According to HSE06 on r2SCAN geometries, an In atom (bonded to 4 O and 1 H; to 5 O without the defect; 1.92 Å from the defect) at an O vacancy holding two H (charge 0; as two H on metals; the missing O was bonded to 4 In; nearest metals In at 2.1 Å, In at 2.4 Å, In at 2.7 Å, In at 2.8 Å and In at 3.5 Å) in amorphous form of In₂O₃ (remark: such values missed their lab check, which had only other elements; a learned potential made the glass; includes a lasting rearrangement of the glass) has a ¹¹⁵In NQCC (C_Q) of 278 MHz.